Computed values

compound	space group	system	theory	remark	result
sapphire (aluminum oxide)	-	C atom occupying an O lattice site adjacent to a C atom occupying an Al lattice site, charge 0, spin 1/2, about C1 symmetry, nucleus: O with 1 C at 1.36 Å and 3 Al at 1.93 to 2.23 Å, 2.36 Å from the atom with the most spin	DD-PBE0 on HSE06 geometries	-	isotropic ¹⁷O HFCC -16.4 MHz; A_dip(¹⁷O) (A∥ = A_iso + 2A_dip) -5.15 MHz; electric quadrupole interaction constant eQV_zz/h of O-17 -8.91 MHz; Voronoi atomic spin population ρ 0.022 electrons
cleavage of AlH2Br* into AlHBr* + H* on a D0₂₃ ZrAl3(110) slab terminated by Al	-	-	RPBE//rev-vdW-DF2	-	reaction barrier measured from the adsorbed reactant 0.34 eV; ETS − E(gas-phase reactant) -1.38 eV
Ge(111), with one H on each top Ge atom	-	etch step (*Ge)GeF3 + HF(g) + H2O(g) → *GeH + GeF4(g) + H2O(g) (HF breaking the last Ge-Ge back bond, with H2O as the proton's relay; once the site has reacted with 2 HF), 1.25 nm² cell	HSE06-D3(BJ)//r2SCAN+rVV10 with a ωB97M-V cluster correction	not checked against measurements; may include the relief of strain in an etched pit; other bonds change too	reaction energy before product desorption (relative to isolated reactants) 0.38 eV
an extra Br atom in amorphous TiSi	-	in one cell, at the highest saddle of the easiest endless path, with nearby atoms Ti 2.43, Si 2.53, Ti 2.64, Si 2.68, Ti 2.79, Ti 2.80, Ti 2.82 Å away	r2SCAN	a learned potential made the glass; no mode is imaginary here, as the unstable one also moves the host	ν_min of the three Br modes (host fixed) 101 1/cm; frozen-host Br vibrational frequency ν2 (second of three in ascending order) 154 1/cm; bromine vibrational wavenumber in the fixed host (highest of three modes) 233 1/cm
amorphous gallium-zinc oxide (2:1 Ga:Zn)	-	Ga atom (bonded to 4 O; 3.06 Å from the defect) at interstitial H (charge -1; as H on metal; nearest metals Ga at 1.7 Å, Ga at 1.8 Å, Zn at 2.7 Å, Zn at 3.0 Å and Ga at 3.1 Å)	HSE06 on r2SCAN geometries	such values missed their lab check; a learned potential made the glass; usually not the lowest form at this charge	⁷¹Ga C_Q 6.9 MHz
transition state for diffusion of Cl into the Ni-terminated δ-Ni2Si(100) surface	-	axes b < a < c, 1.9 Cl atoms/nm², between its most stable site on the surface and that 2.15 to 4.3 Å deep	rev-vdW-DF2	a whole plane shifted sideways, so it may depend on the slab's size; the saddle leads to a state with a displaced host atom	frequency ν of the softer of the two Cl vibrations perpendicular to the diffusion path, host held fixed 183 1/cm; frequency ν of the stiffer of the two Cl vibrations perpendicular to the diffusion path, host held fixed 293 1/cm
ZrSi2	Cmcm	Y on Si's site, the lowest of the inequivalent sites	RPBE on r2SCAN geometries	not checked against measurements	solution energy of Y relative to bulk Y and bulk Si 1.97 eV
α-cristobalite SiO2(101) surface with 4.9 single silanol groups/nm²	-	reaction Mg-O-H* + TiCl4 → Mg-O-TiCl3* + HCl (next cycle's ligand exchange; following O-H* + MgCp2 → O-Mg(C5H5)* + CpH and then O-Mg(C5H5)* + H2O → O-Mg(OH)* + CpH; the grafted Mg is bonded to two O and one OH of the surface), 1.63 nm² surface cell	HSE06-D3(BJ)//r2SCAN+rVV10	the reference surface relaxed to a lower form; the starting fragment isn't quite the equation's	calculated band gap of the thin slab before the reaction step (surface states included) 6.61 eV; top of the slab's occupied states referenced to vacuum before the step -7.90 eV; E_LUMO of the slab vs. vacuum (before the step) -1.28 eV; calculated thin-slab band gap with surface states for the activated complex 3.73 eV; calculated post-reaction bandgap of the thin slab with surface states included and any volatile product desorbed 5.47 eV; top of the slab's occupied states referenced to vacuum after the step once any gaseous product has left -8.70 eV